According to r2SCAN+rVV10, C$_{10}$H$_6$N$_4$O$_5$Zn (P$\bar{1}$, No. 2) has a N 2p electron count per atom (filled states) of 3.3, a N 2p-band center vs. VBM (occupied states) of -5.48 eV, a H 1s electron count per atom (filled states) of 0.5 and a H 1s-band center vs. VBM (occupied states) of -7.65 eV.
According to DFT-r2SCAN, Ca$_2$Ag$_5$Zn (Cmcm, No. 63) has an Ag 4d electron count per atom (filled states) of 9.9, a barycentre of the filled part of the Ag 4d band referenced to the Fermi energy of -4.92 eV, a Zn 3d electron count per atom (filled states) of 10 and a barycentre of the filled part of the Zn 3d band referenced to the Fermi energy of -7.41 eV.
According to DFT-r2SCAN, Cu4TeS3 (Pmn21) has a Cu 3d electron count per atom (filled states) of 9.6, a barycentre of the filled part of the Cu 3d band referenced to the Fermi energy of -2.71 eV, a Te 5s electron count per atom (filled states) of 1.8, a barycentre of the filled part of the Te 5s band referenced to the Fermi energy of -11.37 eV, a Te 5p electron count per atom (filled states) of 4.4 and a barycentre of the filled part of the Te 5p band referenced to the Fermi energy of -2.77 eV.
According to r2SCAN+rVV10, Tl$_2$AcPuS$_4$ (P2/m, No. 10) has a Tl 6s electron count per atom (filled states) of 1.9, a Tl 6s-band center vs. VBM (occupied states) of -4.78 eV, a Tl 6p electron count per atom (filled states) of 0.9, an Ac 6d electron count per atom (filled states) of 1.8, an Ac 5f electron count per atom (filled states) of 0.4 and an Ac 5f-band center vs. VBM (occupied states) of -2.86 eV.
According to DFT-r2SCAN, Na$_4$ZnP$_6$O$_{18}$·6H$_2$O (P$\bar{1}$, No. 2) has a Zn 3d electron count per atom (filled states) of 10, a Zn 3d-band center vs. VBM (occupied states) of -3.13 eV, a H 1s electron count per atom (filled states) of 0.4, a H 1s-band center vs. VBM (occupied states) of -6.09 eV, a P 3p electron count per atom (filled states) of 1.1 and a P 3p-band center vs. VBM (occupied states) of -5.48 eV.
According to r2SCAN+U, ZnMnCr$_2$O$_6$ (R3, No. 146) has an O 2p electron count per atom (filled states) of 5.0 and an O 2p-band center vs. VBM (occupied states) of -3.69 eV.
According to DFT-r2SCAN, Ba2RhIr3Sb4 (P-4m2) has a Sb 5s electron count per atom (filled states) of 1.6, a barycentre of the filled part of the Sb 5s band referenced to the Fermi energy of -10.01 eV, a Sb 5p electron count per atom (filled states) of 3.5 and a barycentre of the filled part of the Sb 5p band referenced to the Fermi energy of -3.80 eV.
According to DFT-r2SCAN, NaBa$_2$IO$_6$ (Fm$\bar{3}$m, No. 225) has a Ba 5p electron count per atom (filled states) of 5.9, a Ba 5p-band center vs. VBM (occupied states) of -10.50 eV, an I 5p electron count per atom (filled states) of 1.4, an I 5p-band center vs. VBM (occupied states) of -5.60 eV, an O 2p electron count per atom (filled states) of 5.2 and an O 2p-band center vs. VBM (occupied states) of -1.90 eV.
At the DFT-r2SCAN level, Na$_2$MnV$_2$S$_6$ (C2/m, No. 12) shows a Mn 3d electron count per atom (filled states) of 5.2, a barycentre of the filled part of the Mn 3d band referenced to the Fermi energy of -3.80 eV, a V 3d electron count per atom (filled states) of 3.6, a barycentre of the filled part of the V 3d band referenced to the Fermi energy of -2.07 eV, a S 3p electron count per atom (filled states) of 4.8 and a barycentre of the filled part of the S 3p band referenced to the Fermi energy of -3.27 eV.
At the DFT-r2SCAN level, K$_2$IrAgH$_6$ (P$\bar{3}$m1, No. 164) shows a K 3p electron count per atom (filled states) of 6.0, a K 3p-band center vs. VBM (occupied states) of -12.87 eV, an Ir 5d electron count per atom (filled states) of 8.1, an Ir 5d-band center vs. VBM (occupied states) of -1.48 eV, an Ag 4d electron count per atom (filled states) of 9.9 and an Ag 4d-band center vs. VBM (occupied states) of -2.43 eV.
At the r2SCAN+rVV10 level, Mg$_2$RhBi$_5$ (Cmcm, No. 63) shows a Rh 4d electron count per atom (filled states) of 8.7, a barycentre of the filled part of the Rh 4d band referenced to the Fermi energy of -2.46 eV, a Bi 6s electron count per atom (filled states) of 1.9, a barycentre of the filled part of the Bi 6s band referenced to the Fermi energy of -10.97 eV, a Bi 6p electron count per atom (filled states) of 3.4 and a barycentre of the filled part of the Bi 6p band referenced to the Fermi energy of -2.76 eV.
According to DFT-r2SCAN, TlIr(SO4)2 (P-3) has a S 3p electron count per atom (filled states) of 1.2, a S 3p-band center vs. VBM (occupied states) of -8.01 eV, an O 2p electron count per atom (filled states) of 4.8 and an O 2p-band center vs. VBM (occupied states) of -4.87 eV.